{"formula": "W4O14P", "sg": "#19", "xc": "r2SCAN+U", "net μ_spin (SOC) [μB per formula unit]": 0.85}
{"formula": "Sr2CuAs2O8 (001) surface", "sg": "#12", "case": "top layer O, then O and Sr, from the bulk band edges", "xc": "r²SCAN", "electron affinity (EA) [eV]": 4.49}
{"formula": "M'-TaTmO4 (001) surface", "case": "top layer a half-occupied layer of O, then O, from the bulk band edges", "xc": "HSE06", "remark": "4f levels left out", "IP [eV]": 8.82}
{"formula": "BaW0.65Mo0.35O4", "sg": "#88", "case": "disordered solid solution", "xc": "r²SCAN", "V/N [Å^3/atom]": 16.8}
{"formula": "Ca3SnS4", "sg": "P4/mmm", "case": "(111) surface, ending in CaS over CaS and CaS and, on the other side, ending in SnS over CaS", "xc": "r²SCAN", "average surface energy of the two slab faces [J/m2]": 0.45, "mean tensile surface stress τ (in-plane average) [N/m]": 0.6}
{"formula": "ScRuGa", "sg": "Imma", "case": "(101) surface, ending in Ga over Sc and, on the other side, ending in Sc over Ru2Ga", "xc": "r²SCAN", "average surface energy of the two slab faces [J/m2]": 1.62, "mean tensile surface stress τ (in-plane average) [N/m]": 1.6}
{"formula": "Bi2Ge2O7 (010) surface", "sg": "#12", "case": "top layer Bi, then 2 O", "xc": "r²SCAN", "outward relaxation of surface Bi atoms relative to the slab center [Å]": -0.23}
{"formula": "4H-SiC", "case": "C_i", "xc": "HSE06", "remark": "shallow levels aren't counted", "max. stable charge state [e]": 2, "lowest stable charge state [e]": -2}
{"formula": "palladium selenide (Pd7Se2)", "sg": "#14", "case": "Ga at infinite dilution", "xc": "r²SCAN", "remark": "it replaces Se", "ΔH_soln (at solute saturation) [eV]": 0.24, "misfit volume ΔV [Å³ per solute atom]": -3.2}
{"formula": "half-Heusler TiPtGe", "sg": "F-43m", "case": "(100) surface, ending in Pt over TiGe, from the bulk band edges", "xc": "r²SCAN", "IP [eV]": 5.10}
{"formula": "CdSiAs2 (100) surface", "sg": "#115", "case": "top layer a half-occupied layer of SiAs, then CdAs", "xc": "r²SCAN", "surface energy [J/m2]": 0.60}
{"formula": "Ba3SrZn2W2O12", "sg": "R3m", "case": "K on Ba's site, site 3a at 0 0 0.25, in the growth that favours it most", "xc": "r2SCAN with HSE06 band edges", "formation energy (EF = Eg/2) [eV]": 0.20}